First-principles data

B3LYP-D4/C-PCM with 12 explicit outer waters run on [Pd(C3H4N2)(H2O)3]²⁺ dissolved in water, square planar, singlet, ligand bound by 1 ring N, protonated at ring N; ligand, in any protonation state: imidazole (remark: a structure keeps a stray imaginary mode) finished: average distance between Pd and the coordinating ring N of the ligand = 1.989 Å, average Pd–OH₂ bond length = 2.048 Å, number of hydrogen bonds donated to outer-sphere water molecules = 7, number of HOH···solute hydrogen bonds from the outer waters = 1